{"formula": "hexagonal Y₁₀Sb₃Te₃", "sg": "P6̄2m", "xc": "r2SCAN+rVV10", "heat of formation [eV/atom]": -1.13}